Fe₇Co intermetallic (Im3̄m, No. 229), Pt_Co center, 1/4 substitution by DFT-LDA -> average DOS within approximately ±0.4 eV of the Fermi level 0.921 states/eV per atom, degree of spin polarisation around EF 4.52 %, total spin moment per cell 71.75 Bohr magnetons, largest local spin magnetic moment μ_spin 2.395 Bohr magnetons
rutile HfO2 (P42/mnm), (001) surface, 8.0 Å film by GGA-PBEsol -> IP 5.23 eV
cobalt zirconium silicide (Co₂ZrSi₂) (I4/mmm, No. 139) by GGA-PBE -> average DOS within approximately ±0.2 eV of the Fermi level 0.504 states/eV per atom
ordered Sn₀.₅Si₀.₅C (110) surface (I4̄2d, No. 122), d_slab = 8.4 Å by GGA-PBE -> electron affinity 4.69 eV